In experiments on ZrC (B1, Fm-3m), the density is 6.46 g/cm³ (directly measured density).
Q: What does DFT-PBEsol give for zincblende ZrC [F-43m]?
A: The ρ_calc is 5.363 g/cc, the average nearest-neighbor distance is 2.181 angstrom, the cell length a is 5.038 angstrom and the mean bond length between the Zr site and its 4 nearest neighbours is 2.181 angstrom.